Calculated properties

Q: What does DFT (r2SCAN) give for AgCu2SbSe4 in I-42m?
A: The energy of formation is -0.2 eV per atom.

Task: estimate the r2SCAN+rVV10 result for Ni4Au2Si7 in C2/m, #12.
Answer: energy of formation -0.3 eV per atom

Q: What does r2SCAN+rVV10 give for CoSn23Ge8Te32 in Cm, #8?
A: The energy of formation is -0.2 eV per atom.

Q: What does DFT (r2SCAN) give for LiCd2InSe4 in Cm, #8?
A: The energy of formation is -0.9 eV per atom.

Q: What does DFT (r2SCAN) give for Cr47C48Sb in P-62m, #189?
A: The energy of formation is 0.1 eV per atom.

Q: What does r2SCAN+rVV10 give for Cs3CoBr5 in I4/mcm, #140?
A: The energy of formation is -1.6 eV per atom.

Task: estimate the DFT (r2SCAN) result for τ-MnAl in P4/mmm, #123.
Answer: energy of formation -0.3 eV per atom
Experimentally, MnAl (phase not stated) has a formation enthalpy of -43.4 kJ/mol.

Q: What does r2SCAN+rVV10 give for SnTe2 in P-3m1, #164?
A: The energy of formation is -0.1 eV per atom.

Task: estimate the r2SCAN+rVV10 result for Ca5Si2N6 in C2/c, #15.
Answer: energy of formation -1.4 eV per atom

Q: What does hybrid DFT (HSE06) give for ordered CuIn0.5Ga0.5S2 in I-4, #82?
A: The energy of formation is -0.7 eV per atom.

Q: What does DFT (r2SCAN) give for ZrNi5B2 in P21/m, #11?
A: The energy of formation is -0.4 eV per atom.

Q: What does DFT (r2SCAN) give for LiGdCu2As2 in P-3m1, #164?
A: The energy of formation is -0.8 eV per atom.

Task: estimate the r2SCAN+rVV10 result for ScPt2In2 in P-3m1, #164.
Answer: energy of formation -0.9 eV per atom

Q: What does DFT (r2SCAN) give for Ni3AlO6 in R3, #146?
A: The energy of formation is -1.6 eV per atom.

Task: estimate the r2SCAN+rVV10 result for beta-SnSe.
Answer: energy of formation -0.5 eV per atom
As measured, SnSe (Cmcm) has a formation enthalpy of -94.5 kJ/mol (β, 298 K).

Task: estimate the DFT (r2SCAN) result for Ni2Cu3Ga8 in R-3m.
Answer: energy of formation -0.2 eV per atom